Calculated properties

atomic Cl adsorbed on hydroxylated wurtzite ZnO(0001), with 5.6 bridging OH per nm², coverage of 0.92 nm⁻² by r²SCAN+rVV10 (remark: the program warned about an electronic state; a self-trapped state could be lower; the gap nearly closes, so it's sensitive to the cell and method; the slab has an unscreened polarization field; a bond of the surface opens) → highest harmonic wavenumber of the adsorbate 293 cm⁻¹